DFT results

Task: estimate the HSE06 result for Fe substituting for Si in 4H-silicon carbide (4H polytype, charge -1, spin 5/2, on the hexagonal site of Si, about C3v symmetry, nucleus: C with 3 Si at 1.84 to 1.85 Å and 1 Fe at 2.01 Å, 2.01 Å from the atom with the most spin, mean of 3 alike).
Answer: A(¹³C) principal value (smallest in magnitude) 0.55 MHz, ¹³C hyperfine principal value A2 (intermediate in magnitude) 0.59 MHz, ¹³C hyperfine principal value Azz (largest in magnitude) 8.99 MHz and core-polarization contribution to the ¹³C isotropic hyperfine coupling constant -2.69 MHz